First-principles data

Task: estimate the r2SCAN+rVV10 result for a (102)-oriented surface of Al₂Ca₃Ge₂O₁₂Sr in P-4m2.
Answer: surface energy 1.30 J/m²

Task: estimate the r2SCAN meta-GGA result for a (001)-oriented surface of Al₄NiZn in P4/mmm (non-spin-polarized).
Answer: surface energy 1.36 J/m²

Task: estimate the r2SCAN meta-GGA result for a (331)-oriented surface of CuLiSb in F-43m.
Answer: surface energy 0.81 J/m²

Q: What does r2SCAN+rVV10 give for a (11-20)-oriented surface of trifluorosulfonium tetrafluoroborate in R3?
A: The surface energy is 0.13 J/m².

Q: What does r2SCAN meta-GGA give for a (102)-oriented surface of dicalcium plumbide in Pnma?
A: The surface energy is 0.72 J/m².

Task: estimate the r2SCAN+rVV10 result for a (0001)-oriented surface of GeLiN in R3m (remark: may be polar).
Answer: surface energy 1.01 J/m²

Q: What does r2SCAN meta-GGA give for a (100)-oriented surface of Al₂Ca₃O₁₂Si₃ in Ia-3d (remark: may be polar)?
A: The surface energy is 1.83 J/m².

Task: estimate the r2SCAN+rVV10 result for a (110)-oriented surface of Ca₂F₂O₂ in C2/m.
Answer: surface energy 0.67 J/m²

Task: estimate the r2SCAN meta-GGA result for the (100) surface of Ag2CuTaTe4 in P-42m.
Answer: surface energy 0.31 J/m²

Task: estimate the r2SCAN meta-GGA result for the (113) surface of Sc3Ru4Sn in P4/mmm.
Answer: surface energy 1.99 J/m²

Task: estimate the r2SCAN meta-GGA result for a (111)-oriented surface of lanthanum disilicate in Pnma (remark: perhaps lowered by a distortion).
Answer: surface energy 1.07 J/m²

Task: estimate the r2SCAN+rVV10 result for a (11-21)-oriented surface of Au₃Cs in P-62m.
Answer: surface energy 0.63 J/m²

Q: What does r2SCAN meta-GGA give for a (221)-oriented surface of AgCd₃ in Pm-3m?
A: The surface energy is 0.55 J/m².

Q: What does r2SCAN+rVV10 give for a (210)-oriented surface of GeTe₂Tl in Pbam (remark: may be polar)?
A: The surface energy is 0.25 J/m².

Task: estimate the r2SCAN+rVV10 result for the (010) surface of AgPbF3 in Pnma.
Answer: surface energy 0.25 J/m²

Q: What does r2SCAN meta-GGA give for a (010)-oriented surface of Dy₂MgO₆Ti in Pm?
A: The surface energy is 1.19 J/m².